formula & case & functional & remark & transition-state energy relative to the separated reactants [eV] & activation barrier relative to the adsorbed state [eV] & ΔE$_{TS}$, inhibited minus uninhibited surface, each at its best site [eV] & reaction energy before product desorption, relative to the separated reactants [eV] & reaction energy including product desorption, relative to the separated reactants [eV] \\
\hline
amorphous SiO$_2$ with 4.1×10¹⁴ OH/cm² & reaction O-H* + MoCl5 → O-MoCl4* + HCl at a full inhibitor layer of trimethoxy(propyl)silane (bound by Si(nPr)(OMe)3 + H* → SiC5H13O2* + CH4O; 2.8 per nm²), less one molecule per cell,, 1.45 nm² cell & r2SCAN+rVV10 & not checked against measurements; one patch of a glass that a learned potential made; the slab has a lower form & -0.13 & 1.03 & 0.28 & -0.34 & -0.02 \\